Calculated properties

Calculations on the 193Ir Mössbauer spectrum of Ir3MgCa2 (P63/mmc) with r²SCAN yield an electric quadrupole splitting at the iridium nucleus of -3.98 mm/s, an iridium electric field gradient (Vzz) of -24.6 ×10²¹ V/m² and an asymmetry parameter η of the Ir EFG tensor of 0.54. With r²SCAN, we obtain for the 193Ir Mössbauer spectrum of Ir4Rh5Ta4 (I4/m) an electric quadrupole splitting at the iridium nucleus of 0.79 mm/s, an iridium electric field gradient (Vzz) of 4.67 ×10²¹ V/m² and an asymmetry parameter η of the Ir EFG tensor of 0.75. Calculations on the 197Au Mössbauer spectrum of AlAuK2Cl6 (C2) with r²SCAN+rVV10 yield an electric quadrupole splitting at the gold nucleus of -4.49 mm/s, a gold electric field gradient (Vzz) of -42.3 ×10²¹ V/m² and an asymmetry parameter η of the Au EFG tensor of 0.00. Calculations on the 197Au Mössbauer spectrum of Tl2AuMg3Gd3 (P-62m) with r²SCAN yield an electric quadrupole splitting at the gold nucleus of 0.12 mm/s. Calculations on the 193Ir Mössbauer spectrum of InIrLa2C (P4/mmm) with r²SCAN yield an electric quadrupole splitting at the iridium nucleus of -10.66 mm/s, an iridium electric field gradient (Vzz) of -69.1 ×10²¹ V/m² and an asymmetry parameter η of the Ir EFG tensor of 0.00. With r²SCAN, we obtain for the 197Au Mössbauer spectrum of Zn15Au (P-6m2) an electric quadrupole splitting at the gold nucleus of 0.34 mm/s, a gold electric field gradient (Vzz) of 3.25 ×10²¹ V/m² and an asymmetry parameter η of the Au EFG tensor of 0.00. With r²SCAN, we obtain for the 197Au Mössbauer spectrum of GaIn2AuBa (I4mm) an electric quadrupole splitting at the gold nucleus of -0.95 mm/s, a gold electric field gradient (Vzz) of -8.95 ×10²¹ V/m² and an asymmetry parameter η of the Au EFG tensor of 0.00. Calculations on the 193Ir Mössbauer spectrum of Ir2Rh2Co (Immm) with r²SCAN yield an electric quadrupole splitting at the iridium nucleus of -0.99 mm/s, an iridium electric field gradient (Vzz) of -6.17 ×10²¹ V/m² and an asymmetry parameter η of the Ir EFG tensor of 0.48.